TiGaO3 [R3c, No. 161]; DFT (PBEsol); ΔE_f -2.35 eV/atom
In6P5As [Pmm2]; DFT (PBEsol) (remark: doubtful: it includes the strain energy of another functional's geometry); ΔE_f -0.21 eV/atom
GeSiS4 [P-4m2]; PBE+D3(BJ); ΔE_f -0.55 eV/atom
ordered Hf0.5Zr0.5AsP [Pm, No. 6]; SCAN (remark: doubtful: it includes the strain energy of another functional's geometry); ΔE_f -0.94 eV/atom
RuAl2B6 [R-3m, No. 166]; MACE-MPA-0 (machine-learned potential); ΔE_f 0.02 eV/atom
GeBiGaTe4 [P2, No. 3]; DFT (PBE); ΔE_f -0.11 eV/atom
moschelite (HgI) [I4/mmm, No. 139]; rev-vdW-DF2; ΔE_f -0.46 eV/atom; vs experiment: formation enthalpy = -121.3 kJ/mol for Hg2I2 (tetragonal)
Ta5HfN6 [P-62m, No. 189]; r2SCAN meta-GGA; ΔE_f -1.44 eV/atom
MnGe3Se3Te [P4/mmm, No. 123]; DFT (PBEsol) (remark: not the ground state); ΔE_f -0.16 eV/atom
Pb3HfTi2O9 [Cmmm, No. 65]; DFT (PBEsol); ΔE_f -2.47 eV/atom
Nb3AsP2 [C2]; r2SCAN+rVV10; ΔE_f -1.02 eV/atom
ordered Rb1.5K1.5AuO [P-4m2, No. 115]; r2SCAN meta-GGA (remark: doubtful: it includes the strain energy of another functional's geometry); ΔE_f -0.80 eV/atom
AgSi4 [Fmmm, No. 69]; PET-OMAD-S (machine-learned potential); ΔE_f 0.28 eV/atom
Mn2ZnCoGe2 [P-6m2, No. 187]; DFT (PBEsol); ΔE_f -0.01 eV/atom
In4Sn3Pb [I-42m, No. 121]; r2SCAN+SOC (remark: doubtful: it includes the strain energy of another functional's geometry); ΔE_f 0.07 eV/atom
BaBi2Ni2O7 [R32]; PBE+U; ΔE_f -1.54 eV/atom